Calculated properties

Formula	System	Theory	Remark	Result
the gas-phase reaction CH3C(O)OH + cyclo[OSiH2OSiH2OSiH2OSiH2] → CH3C(O)OSiH2OSiH2OSiH2OSiH2OH	second reactant: a molecular model of a siloxane ring of four Si; surface modeled: silica	PW6B95-D3(BJ)//ωB97X-D3(BJ)	not checked against measurements	activation enthalpy at 298 K (from separated reactants, singlet path) 44.2 kJ/mol
the gas-phase abstraction SiF4 + H → SiF3 + HF	-	ωB97M-V//ωB97X-D3(BJ)	this method missed its lab check on activation energies	activation enthalpy at 298 K (from separated reactants, doublet path) 180.6 kJ/mol
gas-phase reaction YI3 + H2O → YI2(OH) + HI	-	PBE0-D3(BJ)	not checked against measurements; the saddle lies below the separated products; the reactants first form a complex; the barrier from the reactants' complex may be much higher	activation enthalpy at 298 K (one step, from separated reactants) -17.5 kJ/mol; activation entropy at 298 K and 1 bar (one step, from separated reactants) -125 J/(mol K)
gas-phase reaction Sb(NHMe)3 → SbH(NHMe)2 + HN=CH2	-	CCSD(T)//PBE0-D3(BJ)	not checked against measurements	activation enthalpy at 298 K (one step) 203.4 kJ/mol
gas-phase reaction Rh(iPr-amd)(cod) + NH3 → Rh(NH2)(cod) + HiPr-amd	cod: 1,5-cyclooctadiene, iPr-amd: N,N'-diisopropylacetamidinato	r2SCAN-D4//PBE0-D3(BJ)	not checked against measurements; the saddle lies below the separated products; the barrier from the reactants' complex may be much higher	activation enthalpy at 298 K (one step, from separated reactants) -3.9 kJ/mol
the gas-phase reaction YCp3 + HF → YCp2F + CpH	-	r2SCAN-D4//PBE0-D3(BJ)	not checked against measurements; the saddle lies below the separated products; the reactants first form a complex; the barrier from the reactants' complex may be much higher	activation enthalpy at 298 K (one step, from separated reactants) -47.0 kJ/mol
gas-phase reaction BiH2(OEt) → BiH3 + MeCHO	-	ωB97M-V//PBE0-D3(BJ)	not checked against measurements	activation enthalpy at 298 K (one step) 201.3 kJ/mol; Gibbs energy of activation at 298 K and 1 bar (one step) 201 kJ/mol; Gibbs energy of activation at 500 K and 1 bar (one step) 201 kJ/mol; Gibbs energy of activation at 700 K and 1 bar (one step) 200 kJ/mol
the gas-phase ligand exchange InCl3 + SiH2Cl2 → InHCl2 + SiHCl3	-	PBE0-D3(BJ)//ωB97X-D3(BJ)	not checked against measurements	activation enthalpy at 298 K (from separated reactants, singlet path) 57.5 kJ/mol